First-principles data

1. substitutional Ge on the Rh site 0.8 Å below the Si-terminated (011) surface of MnP-type RhSi, axes b < a < c, Ge relaxes off the site: RPBE on rescaled rev-vdW-DF2 geometries (remark: the same calculation in rev-vdW-DF2 missed its lab check on pure metals; metastable, as the impurity lies lower away from the site; reference state: a whole plane shifted sideways, so it may depend on the slab's size; reference state: metastable, as a structure with a displaced host atom lies lower) solute segregation energy (zero at the corresponding site 3.3 Å deep, negative where this site is more stable) -0.84 eV
2. Ru in P63/mmc, Pb on Ru's site at the I2 stacking fault on (0001): PBEsol on r2SCAN geometries (remark: not checked against measurements; the reference site may not be converged) ΔE_seg (site adjacent to the fault plane, nearest position, negative = segregation favored) -0.996 eV
3. AlN in P63mc, interstitial H at the prismatic stacking fault on (11-20), with a shift of 1/2[1-101], charge +1: PBEsol on r2SCAN geometries (remark: not checked against measurements) E_seg at the most favorable fault site, negative for attraction to the fault -0.777 eV
4. Cu in Fm-3m, #225, substitutional Mn on the Cu site at the maximum of the generalized stacking fault energy (GSFE) curve for 1/6[11-2] slip on the (111) plane: r²SCAN (remark: not checked against measurements) ΔE_seg (site adjacent to the fault plane, nearest position, negative = segregation favored) -0.032 eV, change in fault energy per 1% of sites, estimated for a dilute random solid solution -1.6 mJ/m²
5. one Ga atom filling a single Co vacancy 0.1 Å beneath the Co/Si-terminated (100) facet of CoSi: BEEF-vdW on rescaled rev-vdW-DF2 geometries (remark: the same calculation in rev-vdW-DF2 missed its lab check on pure metals) solute segregation energy (zero at the corresponding site 4.3 Å deep, negative where this site is more stable) -2.19 eV
6. SiC in P63mc, #186, In substituting for Si at the (0001) single Shockley-type stacking fault, (4,2) in Zhdanov notation,, 6H polytype, Zhdanov numbers counted towards the Si face, charge -1: r²SCAN (remark: not checked against measurements) dopant segregation energy at the site closest to the fault plane, taken from the side of the polar fault with the lower dopant energy, negative values meaning segregation is favored 0.020 eV, dopant segregation energy at the most favorable site near the fault, taken from the side of the polar fault with the lower dopant energy, negative values meaning segregation is favored -0.044 eV
7. W in Im-3m, #229, nickel on a tungsten site at a coherent twin boundary (CTB) on (112): r²SCAN (remark: not checked against measurements) ΔE_seg (site adjacent to the fault plane, nearest position, negative = segregation favored) -0.138 eV, minimum segregation energy among sites near the fault, negative if attractive -0.636 eV
8. indium phosphide InP in F-43m, #216, germanium on an indium site at a coherent twin boundary (CTB) on (111), a rotation twin, charge +1: PBEsol on rescaled r2SCAN geometries (VASP) (remark: not checked against measurements; uncertain by about 0.005 eV from the potential step across the fault) dopant segregation energy at the site closest to the fault plane, taken from the side of the polar fault with the lower dopant energy, negative values meaning segregation is favored 0.026 eV, dopant segregation energy at the most favorable site near the fault, taken from the side of the polar fault with the lower dopant energy, negative values meaning segregation is favored -0.005 eV